Crystal  System  Theory  Remark  Result
H/Ge(001)-(2×1) with ε∥ = +1.5%  reaction H* + H* → H2(g) (recombinative desorption; both atoms leave one Ge atom) with both atoms from the first of two neighbouring top atoms that aren't dimerised (GeH-H and GeH-H), 2.64 nm² simulation cell  RPBE//r2SCAN+rVV10  not checked against measurements  reaction energy (to the separated products) 0.46 eV; reaction energy (to the adsorbed products, before desorption) 0.79 eV
loss of one H atom from adsorbed CH3C(O)CHCCH2 to the Mo(321) surface, leaving CH3C(O)CHCCH* and H*  -  r2SCAN+rVV10//rev-vdW-DF2  not checked against measurements  reaction energy (each species adsorbed separately) -0.99 eV